Simulation summary

| compound | symmetry | method | remark | heat of formation [eV per atom] | experiment |
|---|---|---|---|---|---|
| Gd2Pt3Ge2 | Pbam, No. 55 | PBE+U | - | -1.02 | - |
| HgCl | Pm-3m, No. 221 | PBEsol+D3(BJ) | - | -0.23 | Hg2Cl2 (I4/mmm): formation enthalpy -265.22 kJ/mol, or -0.68721 eV/atom (298 K) |
| IrRh2NiAl4 | Pmm2, No. 25 | GGA-PBEsol | - | -0.93 | - |
| AgLiSO4 | P63 | r²SCAN | doubtful: it includes the strain energy of another functional's geometry | -1.51 | - |
| Ba3Cu3SiGe2 | R32, No. 155 | SevenNet-0 (machine-learned potential) | - | -0.37 | - |
| TaSi2CGe2 | P3m1, No. 156 | GGA-PBE | doubtful: it includes the strain energy of another functional's geometry | 0.28 | - |
| MgTm4Ni | F-43m, No. 216 | GGA-PBE | - | -0.22 | - |
| In2GaAl2P5 | Cm, No. 8 | PET-MAD-S 1.6 (machine-learned potential) | - | -0.54 | - |
| Ba2PbMoO6 | P4/mmm | r²SCAN | doubtful: it includes the strain energy of another functional's geometry | -2.25 | - |
| HfZrNb2Si8 | Imm2 | GGA-PBEsol | - | -0.59 | - |
| HfSi2GeO8 | P2/m, No. 10 | GGA-PBE | - | -2.49 | - |
| HfTiGe2 | Pmmn, No. 59 | revPBE | doubtful: it includes the strain energy of another functional's geometry | -0.44 | - |
| B6O | R-3m | GGA-PBEsol | - | -0.73 | - |
| Pb2HfSnO6 | P4/mmm, No. 123 | GGA-PBE | - | -1.99 | - |
| In2Ga2P3As | R3m, No. 160 | optB88-vdW | doubtful: it includes the strain energy of another functional's geometry | -0.26 | - |
| Ir3Pb | Pm-3m | MS2 | doubtful: it includes the strain energy of another functional's geometry | 0.46 | - |
| Ba4Zr3MnO12 | P4/mmm, No. 123 | PBE+U | - | -3.40 | - |
| PtCoGeSi | P2_1/m, No. 11 | PET-OMat-S (machine-learned potential) | - | -0.49 | - |
| Ga4Al2PAs5 | P3m1, No. 156 | GGA-PBEsol | - | -0.35 | - |
| Hg2SSe | R-3m | rev-vdW-DF2 | doubtful: it includes the strain energy of another functional's geometry | -0.07 | - |
| Ag2InScO4 | P-3m1, No. 164 | MACE-MPA-0 (machine-learned potential) | - | -1.80 | - |
| PbSnCO | P3m1, No. 156 | rev-vdW-DF2 | - | 0.01 | - |
| Ta3GeS4O | P-6m2, No. 187 | SCAN | doubtful: it includes the strain energy of another functional's geometry | -0.48 | - |
| Co2ZrV2 | I4/mmm | GGA-PBE | doubtful: it includes the strain energy of another functional's geometry | 0.06 | - |